Relaxed structures from a DFT study of In on W's site at the 1/2⟨111⟩ 71° mixed dislocation in W (Im-3m)

They can include metastable forms and reference structures, such as a clean host or a free molecule. Learned potentials proposed many of the starting structures, and made any amorphous part.

The defect in the dipole's cell (InW608), relaxed in PBEsol with the first 426 atoms held:
609
Lattice="37.532 0 -0.4553 1.2473 31.2353 0.4388 0 0 8.1959" pbc="T T T"
W 36.922 8.81 -0.157
W 33.022 10.916 -0.154
W 36.726 13.341 -0.213
W 25.342 1.913 -0.13
W 33.29 2.059 -0.055
W 29.279 4.149 -0.1
W 21.42 4.219 -0.142
W 37.208 4.397 -0.07
W 25.363 6.362 -0.116
W 33.159 6.452 -0.11
W 17.566 6.561 -0.118
W 29.231 8.595 -0.12
W 21.526 8.669 -0.101
W 25.385 10.83 -0.106
W 17.797 11.057 -0.054
W 29.192 13.066 -0.135
W 21.614 13.177 -0.065
W 37.399 0.061 0.01
W 13.908 8.953 -0.039
W 6.756 9.249 0.12
W 10.371 11.446 0.058
W 2.994 11.273 0.212
W 26.29 24.372 0.174
W 22.369 26.709 0.159
W 22.564 31.059 0.244
W 3.523 6.744 0.343
W 26.559 28.706 0.284
W 30.724 26.583 0.443
W 30.574 30.956 0.372
W 3.838 2.419 0.469
W 34.691 28.949 0.456
W 7.907 4.784 0.565
W 35.304 20.107 0.642
W 34.958 24.601 0.555
W 20.04 2.066 0.737
W 11.978 2.424 0.666
W 35.546 11.012 0.735
W 35.432 15.554 0.689
W 31.661 17.626 0.715
W 31.445 22.164 0.694
W 27.98 1.911 0.811
W 24.043 4.155 0.781
W 31.907 4.207 0.823
W 16.131 4.413 0.751
W 27.957 6.356 0.797
W 20.171 6.474 0.792
W 35.771 6.537 0.798
W 12.288 6.76 0.789
W 24.091 8.611 0.802
W 31.803 8.641 0.783
W 16.423 8.842 0.838
W 27.934 10.818 0.79
W 20.313 10.959 0.836
W 24.13 13.098 0.822
W 31.718 13.124 0.751
W 27.919 15.289 0.785
W 24.166 17.601 0.849
W 27.91 19.725 0.782
W 35.968 2.169 0.872
W 12.826 11.303 0.92
W 20.399 15.504 0.876
W 24.369 22.143 0.865
W 9.076 9.259 1.008
W 1.271 26.945 0.972
W 5.451 11.428 1.072
W 1.678 13.475 1.123
W 1.591 18.018 1.079
W 25.101 26.576 1.12
W 21.138 28.942 1.104
W 1.912 8.925 1.174
W 25.244 30.956 1.188
W 2.36 4.516 1.311
W 6.277 6.861 1.318
W 29.261 28.708 1.277
W 33.258 31.059 1.315
W 2.561 0.18 1.399
W 6.558 2.53 1.437
W 29.542 24.377 1.395
W 33.459 26.722 1.402
W 37.383 29.07 1.386
W 37.806 20.226 1.523
W 33.908 22.313 1.539
W 37.581 24.701 1.46
W 14.682 2.297 1.61
W 10.719 4.663 1.593
W 34.229 13.221 1.635
W 37.92 15.684 1.569
W 34.142 17.763 1.59
W 30.37 19.81 1.641
W 22.698 1.971 1.667
W 30.627 1.967 1.747
W 26.66 4.128 1.707
W 18.784 4.309 1.671
W 34.549 4.293 1.742
W 22.768 6.404 1.702
W 30.556 6.389 1.712
W 14.949 6.658 1.708
W 26.66 8.584 1.707
W 18.968 8.748 1.732
W 34.368 8.715 1.682
W 30.483 10.849 1.685
W 22.843 10.88 1.731
W 26.659 13.057 1.709
W 30.436 15.331 1.663
W 26.661 17.521 1.716
W 26.745 21.979 1.705
W 11.452 9.096 1.848
W 15.3 11.17 1.795
W 19.111 13.28 1.779
W 22.894 15.396 1.759
W 22.994 19.936 1.793
W 7.911 11.514 1.931
W 23.532 24.479 1.924
W 4.376 9.074 2.019
W 4.16 13.613 1.998
W 23.842 28.814 2.048
W 19.877 31.177 2.043
W 0.517 11.131 2.072
W 27.912 26.455 2.149
W 27.909 30.916 2.146
W 0.861 6.637 2.158
W 31.981 28.82 2.245
W 35.952 31.177 2.249
W 1.129 2.289 2.257
W 5.096 4.655 2.27
W 36.144 26.841 2.329
W 9.261 2.533 2.429
W 36.43 22.428 2.415
W 32.297 24.494 2.371
W 17.369 2.176 2.541
W 9.531 6.867 2.54
W 36.726 13.341 2.519
W 32.94 15.429 2.542
W 36.627 17.897 2.471
W 32.826 19.965 2.501
W 25.342 1.913 2.602
W 29.279 4.149 2.632
W 21.42 4.219 2.59
W 13.451 4.529 2.555
W 25.363 6.362 2.616
W 33.159 6.452 2.622
W 17.566 6.561 2.614
W 29.231 8.595 2.612
W 21.526 8.669 2.631
W 36.922 8.81 2.575
W 25.385 10.83 2.626
W 33.022 10.916 2.578
W 29.192 13.066 2.597
W 25.4 15.314 2.639
W 29.167 17.53 2.582
W 29.065 21.989 2.593
W 37.399 0.061 2.742
W 33.29 2.059 2.677
W 37.208 4.397 2.662
W 13.908 8.953 2.693
W 17.797 11.057 2.678
W 21.614 13.177 2.667
W 21.683 17.723 2.705
W 25.449 19.793 2.655
W 10.371 11.446 2.79
W 2.529 29.18 2.769
W 6.756 9.249 2.852
W 2.994 11.273 2.944
W 2.88 15.809 2.904
W 26.289 24.372 2.905
W 22.369 26.709 2.891
W 26.559 28.706 3.016
W 22.564 31.059 2.976
W 3.523 6.744 3.075
W 30.574 30.956 3.104
W 3.838 2.419 3.201
W 30.724 26.583 3.175
W 34.69 28.949 3.188
W 7.907 4.784 3.297
W 34.958 24.601 3.287
W 11.978 2.424 3.398
W 35.432 15.554 3.421
W 31.661 17.626 3.447
W 35.304 20.107 3.374
W 31.445 22.164 3.426
W 27.98 1.911 3.543
W 20.04 2.066 3.469
W 24.043 4.155 3.513
W 16.131 4.413 3.483
W 27.957 6.356 3.529
W 20.171 6.474 3.524
W 35.771 6.537 3.53
W 12.288 6.76 3.521
W 24.091 8.611 3.534
W 31.803 8.641 3.515
W 27.934 10.818 3.522
W 35.546 11.012 3.467
W 31.718 13.124 3.483
W 27.919 15.289 3.517
W 27.909 19.725 3.514
W 35.968 2.169 3.604
W 31.907 4.207 3.555
W 16.423 8.842 3.57
W 20.313 10.959 3.568
W 24.13 13.098 3.554
W 20.399 15.504 3.608
W 24.166 17.601 3.581
W 24.369 22.143 3.597
W 9.076 9.259 3.741
W 12.826 11.303 3.652
W 1.271 26.945 3.704
W 5.451 11.428 3.804
W 1.591 18.018 3.811
W 21.138 28.942 3.835
W 1.912 8.925 3.906
W 1.678 13.475 3.855
W 25.101 26.576 3.852
W 25.244 30.956 3.92
W 2.36 4.516 4.043
W 6.277 6.861 4.05
W 29.261 28.708 4.009
W 33.258 31.059 4.047
W 2.561 0.18 4.131
W 29.542 24.378 4.127
W 33.459 26.722 4.134
W 37.383 29.07 4.118
W 6.558 2.53 4.169
W 37.581 24.701 4.192
W 14.682 2.297 4.342
W 10.719 4.663 4.325
W 37.92 15.684 4.301
W 34.142 17.763 4.322
W 37.806 20.226 4.255
W 33.908 22.313 4.271
W 22.698 1.971 4.399
W 26.66 4.128 4.439
W 18.784 4.309 4.403
W 22.768 6.404 4.434
W 30.556 6.389 4.444
W 14.949 6.658 4.44
W 26.66 8.584 4.439
W 34.368 8.715 4.414
W 30.483 10.849 4.417
W 26.659 13.057 4.441
W 34.229 13.221 4.367
W 30.436 15.331 4.395
W 26.661 17.521 4.448
W 30.37 19.81 4.373
W 26.745 21.979 4.436
W 30.627 1.967 4.479
W 34.549 4.293 4.474
W 18.968 8.748 4.464
W 22.843 10.88 4.463
W 15.3 11.17 4.526
W 19.111 13.28 4.511
W 22.894 15.396 4.491
W 22.995 19.936 4.525
W 11.452 9.096 4.58
W 7.911 11.514 4.663
W 4.16 13.613 4.73
W 23.532 24.479 4.656
W 4.376 9.074 4.751
W 0.517 11.131 4.804
W 23.842 28.814 4.78
W 19.877 31.177 4.775
W 0.861 6.637 4.89
W 27.912 26.455 4.881
W 27.908 30.916 4.878
W 1.129 2.289 4.989
W 5.096 4.655 5.002
W 31.981 28.82 4.977
W 35.952 31.177 4.981
W 36.43 22.428 5.147
W 32.297 24.494 5.102
W 36.144 26.841 5.061
W 9.261 2.533 5.161
W 36.627 17.897 5.203
W 32.826 19.965 5.233
W 25.342 1.913 5.334
W 17.369 2.176 5.273
W 21.42 4.219 5.322
W 13.451 4.529 5.287
W 25.363 6.362 5.348
W 17.566 6.561 5.346
W 9.53 6.866 5.272
W 29.231 8.595 5.344
W 36.922 8.81 5.307
W 33.022 10.916 5.31
W 29.192 13.066 5.329
W 36.726 13.341 5.251
W 32.94 15.429 5.274
W 29.167 17.53 5.314
W 29.065 21.989 5.325
W 33.29 2.059 5.409
W 29.279 4.149 5.364
W 37.207 4.397 5.394
W 33.159 6.452 5.354
W 21.526 8.669 5.363
W 13.908 8.953 5.425
W 25.385 10.83 5.358
W 17.797 11.057 5.41
W 21.614 13.177 5.399
W 25.4 15.314 5.371
W 21.683 17.723 5.437
W 25.449 19.793 5.387
W 37.399 0.061 5.474
W 10.371 11.446 5.522
W 2.529 29.18 5.501
W 6.756 9.249 5.584
W 2.88 15.809 5.636
W 26.29 24.372 5.637
W 22.369 26.709 5.623
W 2.994 11.273 5.676
W 26.559 28.706 5.748
W 22.564 31.059 5.708
W 3.523 6.744 5.807
W 30.574 30.956 5.836
W 3.838 2.419 5.933
W 30.724 26.583 5.907
W 34.69 28.949 5.92
W 7.907 4.784 6.029
W 34.958 24.601 6.019
W 11.978 2.424 6.13
W 35.304 20.107 6.106
W 20.04 2.066 6.201
W 24.043 4.155 6.245
W 16.131 4.413 6.215
W 31.803 8.641 6.246
W 35.546 11.012 6.199
W 31.718 13.124 6.215
W 27.919 15.289 6.249
W 35.432 15.554 6.153
W 31.661 17.626 6.179
W 27.909 19.725 6.246
W 31.445 22.164 6.158
W 27.98 1.911 6.275
W 35.968 2.169 6.336
W 31.907 4.207 6.287
W 27.957 6.356 6.261
W 20.171 6.474 6.256
W 35.771 6.537 6.262
W 12.288 6.76 6.253
W 24.091 8.611 6.266
W 16.423 8.842 6.302
W 27.934 10.818 6.254
W 20.313 10.959 6.3
W 24.13 13.098 6.286
W 20.399 15.504 6.34
W 24.166 17.601 6.313
W 24.369 22.143 6.329
W 12.826 11.303 6.384
W 1.271 26.945 6.436
W 9.076 9.26 6.472
W 5.451 11.428 6.536
W 1.591 18.018 6.543
W 1.912 8.925 6.638
W 1.678 13.475 6.587
W 25.101 26.576 6.584
W 21.138 28.942 6.567
W 29.261 28.708 6.741
W 25.244 30.956 6.652
W 2.36 4.516 6.775
W 6.277 6.861 6.782
W 33.258 31.059 6.779
W 2.561 0.18 6.863
W 6.558 2.53 6.901
W 29.542 24.377 6.859
W 37.581 24.701 6.924
W 33.459 26.722 6.866
W 37.383 29.07 6.85
W 37.92 15.684 7.033
W 37.806 20.226 6.987
W 33.908 22.313 7.003
W 22.698 1.971 7.132
W 14.682 2.297 7.074
W 18.784 4.309 7.135
W 10.719 4.663 7.057
W 34.368 8.715 7.146
W 30.483 10.849 7.149
W 34.229 13.221 7.099
W 30.436 15.331 7.127
W 34.142 17.763 7.054
W 30.37 19.81 7.105
W 30.627 1.967 7.211
W 26.66 4.128 7.171
W 34.549 4.293 7.206
W 22.768 6.404 7.166
W 30.556 6.389 7.176
W 14.949 6.658 7.172
W 26.66 8.584 7.171
W 18.968 8.748 7.196
W 22.843 10.88 7.195
W 26.659 13.057 7.173
W 19.111 13.28 7.243
W 22.894 15.396 7.223
W 26.661 17.521 7.18
W 26.745 21.979 7.169
W 11.452 9.096 7.312
W 15.3 11.17 7.259
W 22.995 19.936 7.257
W 7.911 11.514 7.395
W 23.532 24.479 7.388
W 4.376 9.074 7.483
W 0.517 11.131 7.536
W 4.16 13.613 7.462
W 23.842 28.814 7.512
W 19.877 31.177 7.507
W 0.861 6.637 7.622
W 27.912 26.455 7.613
W 27.909 30.916 7.61
W 1.129 2.289 7.721
W 5.096 4.655 7.734
W 31.981 28.82 7.709
W 35.952 31.177 7.713
W 32.297 24.494 7.835
W 36.144 26.841 7.793
W 9.261 2.532 7.893
W 36.627 17.897 7.935
W 36.43 22.428 7.879
W 17.369 2.176 8.005
W 13.451 4.529 8.019
W 9.531 6.866 8.004
W 32.94 15.429 8.006
W 29.167 17.53 8.046
W 32.826 19.965 7.965
W 25.4 15.314 8.103
W 25.449 19.793 8.119
W 29.065 21.989 8.057
W 21.683 17.723 8.169
W 2.529 29.18 8.234
W 2.88 15.809 8.368
W 6.652 13.706 0.131
W 7.91 0.325 0.568
W 15.944 0.063 0.671
W 16.62 13.393 0.892
W 16.711 17.957 0.936
W 20.523 20.068 0.919
W 9.159 13.715 0.997
W 12.927 15.84 0.956
W 9.157 18.173 1.007
W 5.336 20.391 1.03
W 12.972 20.369 0.975
W 1.452 22.523 1.032
W 16.864 22.491 0.985
W 9.174 22.654 0.998
W 20.875 24.581 1.006
W 13.046 24.825 1.003
W 5.262 24.851 1.003
W 17.039 26.932 1.044
W 9.154 27.12 1.01
W 5.191 29.274 0.968
W 13.124 29.27 1.047
W 5.383 15.906 1.052
W 10.575 0.283 1.526
W 15.422 15.732 1.838
W 19.201 17.846 1.822
W 11.654 13.638 1.864
W 7.899 15.945 1.931
W 11.693 18.132 1.896
W 15.513 20.272 1.881
W 7.878 20.418 1.929
W 19.405 22.397 1.878
W 4.014 22.598 1.931
W 15.658 24.772 1.928
W 7.854 24.885 1.921
W 3.913 27.033 1.891
W 11.78 27.094 1.937
W 7.836 29.333 1.906
W 4.103 18.114 1.964
W 11.73 22.629 1.969
W 19.69 26.826 1.963
W 15.783 29.176 1.977
W 5.245 0.283 2.342
W 13.256 0.183 2.468
W 14.137 13.513 2.74
W 17.912 15.618 2.722
W 10.417 15.923 2.805
W 14.205 18.065 2.776
W 6.629 18.171 2.848
W 18.028 20.184 2.767
W 10.43 20.397 2.823
W 21.914 22.286 2.753
W 6.593 22.644 2.831
W 14.308 22.569 2.818
W 18.258 24.676 2.831
W 2.658 24.788 2.823
W 10.45 24.89 2.834
W 6.54 27.094 2.813
W 10.477 29.328 2.842
W 6.653 13.708 2.864
W 2.796 20.322 2.868
W 14.399 27.017 2.852
W 18.454 29.064 2.904
W 7.911 0.325 3.301
W 15.944 0.063 3.404
W 16.62 13.392 3.624
W 9.16 13.715 3.729
W 12.928 15.841 3.689
W 16.709 17.957 3.668
W 9.164 18.184 3.74
W 20.523 20.068 3.652
W 12.983 20.347 3.713
W 16.849 22.49 3.718
W 9.147 22.655 3.737
W 20.874 24.582 3.739
W 5.261 24.85 3.736
W 13.06 24.847 3.741
W 9.162 27.108 3.743
W 5.191 29.274 3.7
W 5.383 15.906 3.784
W 5.335 20.392 3.763
W 1.452 22.523 3.765
W 17.038 26.933 3.777
W 13.125 29.27 3.781
W 10.576 0.283 4.258
W 11.655 13.638 4.596
W 15.423 15.731 4.568
W 19.2 17.846 4.553
W 11.688 18.131 4.62
W 15.516 20.276 4.605
W 19.401 22.397 4.608
W 11.73 22.629 4.586
W 7.856 24.89 4.644
W 3.913 27.032 4.623
W 7.838 29.331 4.635
W 7.9 15.947 4.661
W 4.102 18.115 4.695
W 7.881 20.414 4.652
W 4.012 22.598 4.661
W 15.659 24.767 4.651
W 19.689 26.826 4.694
W 11.775 27.094 4.661
W 15.785 29.179 4.707
W 5.245 0.283 5.074
W 13.257 0.183 5.201
W 14.137 13.513 5.472
W 17.911 15.618 5.455
W 10.419 15.922 5.538
W 14.211 18.053 5.51
W 18.026 20.182 5.5
W 21.913 22.286 5.485
W 6.54 27.093 5.546
W 6.653 13.708 5.596
W 6.628 18.172 5.581
W 2.796 20.322 5.601
W 10.441 20.42 5.562
W 6.578 22.645 5.564
W 14.281 22.57 5.558
W 18.257 24.678 5.563
W 2.658 24.787 5.556
W 10.463 24.867 5.572
W 14.408 27.03 5.586
W 18.454 29.065 5.637
W 10.477 29.328 5.575
W 7.911 0.324 6.032
W 15.945 0.064 6.136
W 16.621 13.391 6.356
W 12.927 15.841 6.419
W 16.711 17.958 6.399
W 20.522 20.069 6.383
W 13.004 20.306 6.427
W 16.861 22.49 6.441
W 9.098 22.655 6.45
W 5.192 29.273 6.432
W 9.159 13.717 6.461
W 5.384 15.907 6.516
W 9.158 18.174 6.464
W 5.336 20.39 6.493
W 1.45 22.523 6.497
W 20.873 24.581 6.47
W 5.262 24.851 6.467
W 13.087 24.89 6.455
W 17.039 26.932 6.507
W 9.154 27.118 6.466
W 13.123 29.27 6.511
W 10.575 0.284 6.99
W 11.655 13.637 7.328
W 15.421 15.734 7.301
W 19.202 17.846 7.286
W 15.517 20.272 7.342
W 19.4 22.396 7.342
W 7.901 15.949 7.394
W 4.102 18.114 7.427
W 11.691 18.128 7.356
W 7.877 20.415 7.389
W 4.016 22.598 7.394
In 11.731 22.632 7.375
W 15.662 24.771 7.387
W 7.852 24.889 7.381
W 19.691 26.827 7.427
W 3.912 27.033 7.355
W 11.777 27.097 7.397
W 15.782 29.175 7.44
W 7.839 29.329 7.369
W 5.244 0.284 7.805
W 13.257 0.181 7.933
W 14.137 13.514 8.204
W 17.911 15.619 8.186
W 14.211 18.052 8.248
W 18.026 20.182 8.232
W 21.915 22.286 8.216
W 10.419 15.922 8.271
W 6.628 18.171 8.313
W 2.797 20.323 8.332
W 10.407 20.356 8.306
W 6.58 22.644 8.303
W 14.358 22.568 8.301
W 18.258 24.678 8.296
W 2.66 24.787 8.287
W 10.425 24.931 8.316
W 14.407 27.028 8.325
W 6.539 27.093 8.278
W 10.477 29.328 8.308
W 18.453 29.064 8.369
